According to PBEsol, Al3 Ni1 Pd2 Rh3 Zn3 (Imm2) (remark: doubtful: the cell and its end members may not have kept one structure) has an energy of mixing from AlRhPdZn and AlRhNiZn in the F-43m structure of 1.884 meV/atom.